First-principles data

formula & space group & case & expt. & method & remark & result \\
\hline
Al12Ba7O25 & R3m, rhombohedral & - & - & HSE06 & - & net spin moment 0.00 μB/atom \\
TaSr2N3 & C2/c, monoclinic & - & - & r2SCAN & - & computed energy band gap 2.89 eV \\
BeZnGe2N4 & Pc, monoclinic & - & - & r2SCAN & - & bulk modulus B 195 GPa \\
Zr32C31 & Pm-3m, cubic & - & - & r2SCAN & - & ΔHf -1.00 eV per atom \\
Ir6Y7 & I4/mmm, tetragonal & spin-paired calculation & - & r2SCAN & - & ρ_calc 10.64 g cm⁻³; cohesion energy 6.33 eV per atom; DOS at the Fermi level 0.401 per eV per atom \\
VKO2 & R-3m, rhombohedral & - & - & r2SCAN & - & modulus of rigidity (G) 71 GPa; E 177 GPa \\
TiO2 & C2/m & - & TiO2 (phase not stated): band gap = 3.0 eV (bulk) & HSE06 & - & computed energy band gap 3.42 eV \\
RbFrS(100) & Pnma, orthorhombic & - & - & r2SCAN+rVV10 & - & CBM depth below vacuum (semi-local functional) 0.24 eV; semilocal ionisation potential IP = E_vac − EV 2.60 eV \\
OsRe3Sc2 & P6_3/mmc, hexagonal & - & - & r2SCAN & - & net spin moment 0.00 μB/atom \\
CdMgSrP2(010) & Cm, monoclinic & - & - & PBEsol & - & surface energy σ 0.88 J m⁻² \\
ordered Hg0.25Cd0.75O & I-42m, tetragonal & - & - & r2SCAN & - & modulus of rigidity (G) 11 GPa; E 32 GPa \\
Ti10O19 & C2/m, monoclinic & - & - & r2SCAN & the magnetic order is undecided & net spin moment 0.04 μB/atom \\